Calculated properties

Task: estimate the PBEsol result for the (110) facet of chalcopyrite silver indium selenide (film thickness 4.3 Å).
Answer: surface energy 0.3 J/m2

Task: estimate the SevenNet-0 (machine-learned potential) result for a neutral O interstitial in wurtzite CdTe in P63mc (36-atom cell, Te-rich).
Answer: defect formation energy -0.1 eV

Task: estimate the r2SCAN+D3(BJ) result for a 2D sheet of ScTaS6 in Pm (1-layer).
Answer: mean distance to the nearest neighbour 2.283 Å, height between the outermost atoms 5.979 Å, lattice constant a 3.438 Å and lattice constant b 5.065 Å

Task: estimate the PBEsol result for the (010) facet of Y2Mn2AlSb in Amm2 (film thickness 5.9 Å).
Answer: density of states within about 0.2 eV of the Fermi level 0.978 states/eV per atom, spin polarisation near the Fermi level -33.61 % and largest spin moment on one atom 3.515 μB

Task: estimate the PBEsol result for the (010) surface of NbMo5 in Cmmm (8.9 Å film).
Answer: surface energy 3.0 J/m2

Q: What does PBE give for the (11-20) facet of ZnSnAs2 (zinc tin arsenide) in P3m1 (film thickness 6.3 Å)?
A: The surface energy is 0.5 J/m2.

Q: What does r2SCAN give for Si5C3 in P-43m?
A: The highest zone-centre vibration of the computed cell is 687.2 cm⁻¹.

Task: estimate the LDA result for the (100) surface of ZrO2 in Pca21 (10.5 Å film).
Answer: ionization energy 7.6 eV

Q: What does PBEsol give for Se substituting for N in willemite-II Si3N4 in I-43d (1 in 16)?
A: The theoretical widest gap near the Fermi level is 2.076 eV and the theoretical gap between filled and empty levels is 0.000 eV.
When undoped Si3N4 (amorphous) is measured, the band gap is 5.0 eV (298 K).

Task: estimate the LDA result for chalcopyrite ZnGeP2 in I-42d.
Answer: energy of formation -0.2 eV/atom
Experimentally, ZnGeP2 (I-42d) has a formation enthalpy of -96.7 kJ/mol.

Q: What does PBEsol give for neutral Ti_Al (site 4 of 5) in TiMoAl10 in P312 (36-site supercell, all Δμ = 0 relative to the elemental phases) (remark: doubtful: it includes the strain energy of another functional's geometry)?
A: The defect formation energy is -0.7 eV.

Q: What does PBEsol give for I_Se (site 2 of 3) in a sheet of W2Mo2S5Se3 (11.1% I-doped)?
A: The net spin moment of the cell is 1 μB and the largest spin moment on one atom is 0.465 μB.

Q: What does r2SCAN+SOC give for WMoC2 in Pmm2?
A: The density of states within about 0.4 eV of the Fermi level is 0.171 states/eV per atom.

Task: estimate the r2SCAN+rVV10 result for the (001) surface of Pd4Se in P-421c (5.6 Å film) (remark: doubtful: it includes the strain energy of another functional's geometry).
Answer: surface energy 1.4 J/m2

Task: estimate the rev-vdW-DF2 result for SnGeTeSe in Pm.
Answer: density 5.916 g/cm³, mean distance to the nearest neighbour 2.741 Å, lattice constant a 4.626 Å, lattice constant b 4.166 Å, lattice constant c 11.59 Å and β of the conventional cell 90.22 °

Task: estimate the PET-OMat-S (machine-learned potential) result for the (11-20) facet of MgSnCTe in R3m (film thickness 7.8 Å).
Answer: surface energy 0.4 J/m2

Task: estimate the PBE result for neutral Al_i in In2GaAl2P5 in Cm (30-site supercell, all Δμ = 0 relative to the elemental phases) (remark: doubtful: it includes the strain energy of another functional's geometry).
Answer: defect formation energy 3.5 eV

Task: estimate the PBEsol result for Ga5AlN3P3 in P3m1.
Answer: lattice constant a 3.495 Å and lattice constant c 17.34 Å

Q: What does PBEsol give for Cs12O2Br5Cl3 in R32?
A: The bulk modulus is 11 GPa.

Task: estimate the r2SCAN result for the (11-20) surface of TaSi3C4 in P3m1 (4.7 Å film).
Answer: density of states within about 0.2 eV of the Fermi level 0.175 states/eV per atom

Q: What does r2SCAN give for Cl substituting for S (site 2 of 5) in a sheet of Hf2Zr3S10 (1 in 20)?
A: The theoretical widest gap near the Fermi level is 1.632 eV and the theoretical gap between filled and empty levels is 0.000 eV.

Task: estimate the LDA result for the (100) surface of InGaSeTe in C2 (4.2 Å film).
Answer: theoretical smallest direct gap 1.383 eV

Task: estimate the rVV10 result for the (001) surface of YNbO4 in P2/c (10.5 Å film).
Answer: ionization energy 7.3 eV

Q: What does AM05 give for Li8Ag4Bi3Sb in P-43m (remark: doubtful: it includes the strain energy of another functional's geometry)?
A: The energy of formation is -0.4 eV/atom.